[PBE+D3(BJ)] VSnS4 (P2/m, #10), antimony substituting for tin (Sb_Sn), 1-in-4 replacement (remark: not the ground state): substitution energy = 0.31 eV
[PET-MAD-S 1.6 (machine-learned potential)] Mg6SiSn2 (Immm, #71), (001) facet, film thickness 7.0 Å: surface energy = 0.78 J/m2
[r²SCAN] CdBe3S3Se (P3m1), As substituting for S (site 1 of 3), 1 in 12: substitution energy = 2.49 eV
[HSEsol] zinc-blende SiGe (F-43m, #216): calculated band gap = 1.07 eV; vs measured: Si0.5Ge0.5 (alloy, amorphous): optical gap = 1.45 eV (film, hydrogenated a-Si,Ge:H, about 50 at.% Ge, glow discharge, Tauc plot)
[GGA-PBEsol] Mg2ZnO3 (C2/m), (001) surface, 11.3 Å film: calculated band gap = 1.96 eV
[GGA-PBE] GaLuO3 (R3c, #161) (remark: doubtful): hole mass (harmonic mean over directions) = 6.364 m_e
[SevenNet-l3i5 (machine-learned potential)] Na2LiRh3O6 (C2/m, #12): shear modulus (Hill average) = 47.94 GPa, Young's modulus (Hill average) = 128.2 GPa, highest zone-centre vibration of the computed cell = 501.1 cm⁻¹, energy of mixing from NaRhO2 and LiRhO2 in the R-3m structure = 14.46 meV/atom, Poisson's ratio (Hill average) = 0.337, longitudinal speed of sound in a polycrystal = 5.785 km/s
[SevenNet-l3i5 (machine-learned potential)] Cu2AlInF8 (Immm): highest zone-centre vibration of the computed cell = 525.7 cm⁻¹
[DFT-LDA] Ge5SiN8 (Pm, #6), neutral oxygen interstitial (O_i), calculated in a cell of 28 atoms: calculated widest gap near the Fermi level = 2.220 eV, calculated gap between filled and empty levels = 2.220 eV
[PET-OMat-S (machine-learned potential)] CoAgSn2 (Pmn21), (100) surface, 3.9 Å film: surface energy = 0.57 J/m2
[MACE-MPA-0 (machine-learned potential)] PdTaNbS6 (Cm, #8), neutral tantalum interstitial (Ta_i), relative to the pure elements, supercell of 27 atoms (remark: doubtful: it includes the strain energy of another functional's geometry): defect formation energy = -0.97 eV
[PET-OMAD-S (machine-learned potential)] Ga3BP4 (R3m): energy of formation = -0.24 eV/atom